Calculated properties

When tetragonal La2RhAuC (P4/mmm) is calculated with r2SCAN meta-GGA, the resistivity times mean free path along worst axis is 18.5 ×10⁻¹⁶ Ω m².

When orthorhombic ReSe2Cl12 (Fdd2) is calculated with r2SCAN+rVV10, the field gradient Vzz (Re) is 1.93 ×10²¹ V/m², the field gradient's asymmetry (Re) is 0.44, the quadrupole coupling size (Re) is 90.4 MHz, the highest NQR line (Re) is 26.2 MHz, the field gradient Vzz (Se) is -15.5 ×10²¹ V/m² and the field gradient's asymmetry (Se) is 0.05.

We ran r2SCAN meta-GGA on cubic Gd4MgRh (F-43m) and found that its mean Bader basin volume (Gd) is 26.5 Å³, its mean Bader basin volume (Mg) is 27.9 Å³ and its mean Bader basin volume (Rh) is 32.0 Å³.

We ran r2SCAN+rVV10 on monoclinic Ba2Mg2Sb3 (C2/m) and found that its electron density of states mass is 1.1 m_e, its effective density of conduction states at 300 K is 3.1e+19 per cm³, its distance to the next conduction band is 0.33 eV, its hole mass is 0.52 m_e, its hole density of states mass is 1.1 m_e and its effective density of valence states at 300 K is 2.9e+19 per cm³.

When Y8PdGa2 (C2/m) is calculated with r2SCAN meta-GGA, the colour CIELAB (L*) is 78, the colour CIELAB (a*) is 1, the colour CIELAB (b*) is 6 and the colour CIELAB (C*) is 6.

We ran r2SCAN+rVV10 on orthorhombic MgIn4Bi2 (Cmmm) and found that its mean Bader charge (Mg) is 1.49 e, its mean Bader charge (In) is -0.01 e and its mean Bader charge (Bi) is -0.72 e.

When tetragonal MgPt3 (I4/mmm) is calculated with r2SCAN meta-GGA, the resistivity times mean free path along worst axis is 28.9 ×10⁻¹⁶ Ω m².

When MgIn2Se2S2 (R-3m) is calculated with r2SCAN+rVV10, the electrons per atom (filled shells, In 5s) is 1.0, the band centre from the valence band top (filled shells, In 5s) is -5.97 eV, the electrons per atom (filled shells, In 5p) is 1.6, the electrons per atom (filled shells, Se 4p) is 4.5, the band centre from the valence band top (filled shells, Se 4p) is -2.33 eV and the electrons per atom (filled shells, S 3p) is 5.1.

We ran r2SCAN meta-GGA on the 119Sn Mössbauer spectrum of NbNi12Sn3 (P4/mmm) and found that its mean isomer shift against CaSnO3 or SnO2 is 1.38 mm/s.

We ran r2SCAN meta-GGA on ScZn17Al (R3m) and found that its unscreened plasma energy of free electrons is 4.61 eV, its lowest plasmon is 12.48 eV, its plasmonic quality −ε1/ε2 at 633 nm is 0.30, its sunlight absorbed by an opaque piece is 27 %, its daylight through a 10 nm film is 10 % and its width of hyperbolic range is 0.00 eV.

We ran r2SCAN meta-GGA on Nb3Mo3SnGe (R3) and found that its formation energy is -0.2 eV/atom.

When orthorhombic ordered Mg0.75Cd0.25O (Pmmm) is calculated with r2SCAN shifted to the HSE06 gap, the onset of direct absorption at 1 per μm is 4.63 eV, the calculated onset above band gap is 1.19 eV, the onset of direct absorption at 10 per μm is 5.13 eV, the direct absorption at 589 nm is 0.00 per μm and the efficiency of an ideal solar cell 0.5 μm thick by direct absorption is 0.0 %.

When hexagonal Nb4GeB2P (P-6m2) is calculated with r2SCAN meta-GGA, the mean Bader basin volume (Nb) is 13.2 Å³, the mean Bader basin volume (Ge) is 20.1 Å³, the mean Bader basin volume (B) is 12.5 Å³ and the mean Bader basin volume (P) is 18.3 Å³.

When orthorhombic HfZn (Cmcm) is calculated with r2SCAN meta-GGA, the mean Bader charge (Hf) is 1.06 e and the mean Bader charge (Zn) is -1.06 e.

We ran r2SCAN+rVV10 shifted to the HSE06 gap on monoclinic KTlZrS3 (P21/m) and found that its refractive index at long wavelengths is 2.65, its electronic permittivity is 7.03, its refractive index at 589 nm is 3.01, its birefringence at long wavelengths is 0.263, its birefringence at 589 nm is 0.402 and its onset of direct absorption at 1 per μm is 1.97 eV.

We ran r2SCAN shifted to the HSE06 gap on trigonal AgZnRuF6 (P-31c) and found that its refractive index at long wavelengths is 1.63, its electronic permittivity is 2.66, its refractive index at 589 nm is 1.66, its birefringence at long wavelengths is 0.045, its birefringence at 589 nm is 0.052 and its onset of direct absorption at 1 per μm is 2.68 eV.